SiHSiH on Ru(10-15) was studied in rev-vdW-DF2 (remark: an adsorbate has partly split), where its shortest Si-Ru distance (adsorbate Si, surface Ru) equals 2.43 angstrom, its r(Si–H) within the adsorbate equals 1.50 angstrom and its intramolecular Si–Si bond length of the adsorbed species equals 2.90 angstrom.